Computed values

With r2SCAN, we obtain for the (01-12) facet of LaScP2O8 (#164) (2 O termination above O) a surface energy of 0.85 J/m². Calculations on the (0001) surface of BaGe3 (P63/mmc) (ending in BaGe3 over BaGe3) with r2SCAN yield a surface energy of 0.37 J/m². Calculations on the (001) facet of AlCd2AgSe4 (#121) (half a layer of Cd termination above 2 Se) with r2SCAN+rVV10 yield a surface energy of 0.55 J/m². Calculations on the (10-10) facet of Mn2Hf (#194) (Mn termination above 2 Hf) with r2SCAN yield a surface energy of 2.04 J/m². With r2SCAN, we obtain for the (010) facet of In4Zn2Sr3 (#12) (In4Zn2Sr3 termination above In4Zn2Sr3) a surface energy of 0.86 J/m². Calculations on the (101) facet of Ni2ZrSi2 (#139) (half a layer of Zr termination above Ni) with r2SCAN yield a surface energy of 2.35 J/m². Calculations on the (010) surface of Ba2Al2S5 (C2/c) (ending in S over 2 S) with r2SCAN+rVV10 yield a surface energy of 0.53 J/m². Calculations on the (001) surface of WSiO5 (C2/c) (ending in half a plane of SiO over O) with r2SCAN yield a surface energy of 1.19 J/m². Calculations on the (0001) surface of Mg5Pd2 (P63/mmc) (ending in half a plane of Mg over 3 Mg) with r2SCAN yield a surface energy of 0.88 J/m². Calculations on the (20-1) surface of SrNb2O6 (C2/m) (ending in O over Nb) with r2SCAN yield a surface energy of 0.94 J/m². Calculations on the (102) facet of chalcopyrite copper gallium diselenide (CuGaSe2 termination above CuGaSe2) with r2SCAN yield a surface energy of 0.48 J/m². With r2SCAN+rVV10, we obtain for the (010) facet of CuN2H6Br (#15) (2 H termination above H2Br) a surface energy of 0.19 J/m².